formula, system, method, remark, surface-normal component of the infrared intensity per cell [km/mol]
α-cristobalite SiO2(101) surface with 4.9 single silanol groups per nm², "band of the O-H stretch of weakly hydrogen-bonded OH bonded to Si (the lower in wavenumber of 2 such; 2 modes per cell) at the reacting site before the step O-H* + MoCl5 → O-MoCl4* + HCl, 1.6 nm² cell", r²SCAN+rVV10, not checked against measurements, 37